{"compound": "monoclinic La1 Sn1 Te3", "space_group": "C2/m", "method": "r²SCAN+rVV10", "electron effective mass m_e* at 29° from the (001) normal [m_e]": 0.10, "m_e*[010] [m_e]": 0.73, "m_e* (8° from [10−1]) [m_e]": 1.3}